DFT results

Within LAK on r2SCAN+rVV10 geometries, 2H-MoS2 (P63/mmc) with Cl on 1.56% of the S sites (5.8×10²⁰ cm⁻³) (bulk layered crystal, periodic array of neutral dopants, at the undoped r2SCAN+rVV10 lattice, site symmetry m, no spin-orbit coupling) (remark: not checked against measurements; another form is close in energy, and other methods may prefer it) is found to have a spin magnetic moment per dopant atom of 1 μ_B, a magnetisation projected onto the Cl atom of 0.07 μ_B and a magnetic moment on the atoms neighboring Cl of 0.96 μ_B.
3C-SiC (F-43m) with V on 1.56% of the Si sites (7.6×10²⁰ cm⁻³) (periodic array of neutral dopants, at the undoped r2SCAN lattice, site symmetry -42m, no spin-orbit coupling) was studied in TASK on r2SCAN geometries (remark: not checked against measurements; another form is close in energy, and other methods may prefer it), where its spin magnetic moment per dopant atom equals 1 μ_B, its magnetisation projected onto the V atom equals 1.10 μ_B and its magnetic moment on the atoms neighboring V equals -0.16 μ_B.
Within DFT (r2SCAN), GaAlAs2:O (P-4m2, [O] = 3.4×10²⁰ cm⁻³, 1.56% of As sites) (ordered alloy, periodic array of neutral dopants, at the undoped r2SCAN lattice, site symmetry mm2, no spin-orbit coupling) (remark: not checked against measurements; another form is close in energy, and other methods may prefer it) is found to have a spin magnetic moment per dopant atom of 0.97 μ_B, a magnetisation projected onto the O atom of 0.05 μ_B and a magnetic moment on the atoms neighboring O of 0.25 μ_B.
2H-MoS2 (P63/mmc) with Cl on 6.25% of the S sites (2.3×10²¹ cm⁻³) (bulk layered crystal, periodic array of neutral dopants, at the undoped r2SCAN+rVV10 lattice, site symmetry 3m, no spin-orbit coupling) was studied in r2SCAN on r2SCAN+rVV10 geometries (remark: not checked against measurements; another form is close in energy, and other methods may prefer it; its carriers are neither clearly free nor bound), where its spin magnetic moment per dopant atom equals 0.64 μ_B, its magnetisation projected onto the Cl atom equals 0.04 μ_B and its magnetic moment on the atoms neighboring Cl equals 0.63 μ_B.
Within TASK on r2SCAN geometries, Si3Ge:N (P-4m2, [N] = 3.8×10²⁰ cm⁻³, 3.12% of Ge sites) (ordered alloy, periodic array of neutral dopants, at the undoped r2SCAN lattice, site symmetry m, no spin-orbit coupling) (remark: not checked against measurements; another form is close in energy, and other methods may prefer it) is found to have a spin magnetic moment per dopant atom of 1 μ_B, a magnetisation projected onto the N atom of 0.05 μ_B and a magnetic moment on the atoms neighboring N of 0.28 μ_B.
Cl-doped 2H-MoSe2 (P63/mmc, 6.25% of Se sites substituted, 2.0×10²¹ cm⁻³) (bulk layered crystal, periodic array of neutral dopants, at the undoped r2SCAN+rVV10 lattice, site symmetry 3m, no spin-orbit coupling) was studied in HSE06 on r2SCAN+rVV10 geometries (remark: not checked against measurements; another form is close in energy, and other methods may prefer it; unreliable, as the coarse k-mesh may polarize the carriers falsely; its carriers are neither clearly free nor bound), where its spin magnetic moment per dopant atom equals 0.99 μ_B, its magnetisation projected onto the Cl atom equals 0.04 μ_B and its magnetic moment on the atoms neighboring Cl equals 1.31 μ_B.
Within DFT (r2SCAN), crystalline InGaZnO4 (R3m) at a substitutional Re doping level of 1.4×10²¹/cm³ (In-site fraction 11.1%) (crystal with Ga and Zn in separate layers, periodic array of neutral dopants, at the undoped r2SCAN lattice, site symmetry m) (remark: not checked against measurements) is found to have a spin magnetic moment per dopant atom of 2.98 μ_B.
Within TASK on r2SCAN geometries, Mn-doped Si (Fd-3m, 3.12 at.% substitutional Mn, 1.5×10²¹ cm⁻³) (periodic array of neutral dopants, at the undoped r2SCAN lattice, no spin-orbit coupling) (remark: not checked against measurements; its carriers are neither clearly free nor bound) is found to have a spin magnetic moment per dopant atom of 3 μ_B, a magnetisation projected onto the Mn atom of 3.75 μ_B and a magnetic moment on the atoms neighboring Mn of -0.45 μ_B.
Within TASK on r2SCAN geometries, crystalline InGaZnO4 (R3m) at a substitutional Mn doping level of 1.4×10²¹/cm³ (Ga-site fraction 11.1%) (crystal with Ga and Zn in separate layers, periodic array of neutral dopants, at the undoped r2SCAN lattice, no spin-orbit coupling) (remark: not checked against measurements) is found to have a spin magnetic moment per dopant atom of 4 μ_B, a magnetisation projected onto the Mn atom of 3.84 μ_B and a magnetic moment on the atoms neighboring Mn of -0.08 μ_B.
Bi-substituted 4H-SiC (P63mc, dopant concentration 3.8×10²⁰ cm⁻³, 0.781% of Si positions) (periodic array of neutral dopants, site beside 4 C (quasi-cubic), at the undoped r2SCAN lattice, site symmetry 3m, no spin-orbit coupling) was studied in DFT (r2SCAN) (remark: not checked against measurements; another form is close in energy, and other methods may prefer it), where its spin magnetic moment per dopant atom equals 0.75 μ_B, its magnetisation projected onto the Bi atom equals 0.10 μ_B and its magnetic moment on the atoms neighboring Bi equals 0.25 μ_B.
manganese-doped 4H-SiC (P6_3mc) containing 1.3×10²¹ cm⁻³ of substitutional Mn_Si (2.78% of that sublattice) (periodic array of neutral dopants, site beside 4 C (quasi-cubic), at the undoped r2SCAN lattice, site symmetry 3m, no spin-orbit coupling) was studied in TASK on r2SCAN geometries (remark: not checked against measurements; another form is close in energy, and other methods may prefer it), where its spin magnetic moment per dopant atom equals 3 μ_B, its magnetisation projected onto the Mn atom equals 3.27 μ_B and its magnetic moment on the atoms neighboring Mn equals -0.42 μ_B.
crystalline InGaZnO4 (R3m) at a substitutional Ta doping level of 1.4×10²¹/cm³ (Zn-site fraction 11.1%) (crystal with Ga and Zn in separate layers, periodic array of neutral dopants, at the undoped r2SCAN lattice, site symmetry m, no spin-orbit coupling) was studied in LAK on r2SCAN geometries (remark: not checked against measurements; another form is close in energy, and other methods may prefer it), where its spin magnetic moment per dopant atom equals 1.07 μ_B, its magnetisation projected onto the Ta atom equals 0.72 μ_B and its magnetic moment on the atoms neighboring Ta equals 0.02 μ_B.
Within TASK on r2SCAN geometries, V-doped Si (Fd-3m, 3.12 at.% substitutional V, 1.5×10²¹ cm⁻³) (periodic array of neutral dopants, at the undoped r2SCAN lattice, no spin-orbit coupling) (remark: not checked against measurements; its carriers are neither clearly free nor bound) is found to have a spin magnetic moment per dopant atom of 3 μ_B, a magnetisation projected onto the V atom of 2.52 μ_B and a magnetic moment on the atoms neighboring V of -0.11 μ_B.
4H-SiC (P63mc) with O on 2.78% of the Si sites (1.3×10²¹ cm⁻³) (periodic array of neutral dopants, site beside 4 C (hexagonal), at the undoped r2SCAN lattice, site symmetry m, no spin-orbit coupling) was studied in DFT (r2SCAN) (remark: not checked against measurements; another form is close in energy, and other methods may prefer it), where its spin magnetic moment per dopant atom equals 2 μ_B, its magnetisation projected onto the O atom equals 0.14 μ_B and its magnetic moment on the atoms neighboring O equals 0.80 μ_B.